Q: What does r2SCAN linear response, Monte Carlo give for Na5Co2S4Br (#107)?
A: The linear-response Néel temperature TN is 143 K.

Task: estimate the r²SCAN result for MgFe2Ge2 (#139).
Answer: net spin moment 0.90 μB/atom

Task: estimate the r²SCAN result for GaP2H3 (Cc).
Answer: theoretical density 2.29 g/cm^3, formation energy with respect to competing phases 77 meV per atom and cohesion energy 2.89 eV atom⁻¹

Task: estimate the HSE06+D3 result for LiSnF3 (#160).
Answer: calculated smallest direct band-gap energy Eg,dir 5.16 eV and theoretical density 4.65 g/cm^3